First-principles data

With optB88-vdW, we obtain for the AgW6 (10-10) surface in R-3, rhombohedral (film thickness 3.4 Å) (remark: doubtful: it includes the strain energy of another functional's geometry) a surface formation energy of 2.6 J/m2.